{"compound": "amorphous phase of Ru65Zr35", "system": "melt-quenched", "method": "DFT (PBEsol)", "remark": "a learned potential made the glass", "shortest distance from Zr to the nearest Zr [Å]": 2.82, "shortest distance from Zr to the nearest Ru [Å]": 2.42, "shortest distance from Ru to the nearest Ru [Å]": 2.33}